SCAN run on SiGe (space group P-6m2), (0001) face, 12.9 Å film with H-terminated surfaces finished: surface energy referenced to the bulk and molecular H2 = 0.308 J/m2
PBE run on hexagonal-diamond Ge, (11-20) face, 4.1 Å film with H-terminated surfaces finished: surface energy referenced to the bulk and molecular H2 = 0.280 J/m2
LDA run on 3C-SiC, (110) face, 6.2 Å film with H-terminated surfaces finished: surface energy referenced to the bulk and molecular H2 = -0.233 J/m2
r2SCAN run on Si (space group Ia-3), (110) face, 4.7 Å film with H-terminated surfaces finished: surface energy referenced to the bulk and molecular H2 = 0.014 J/m2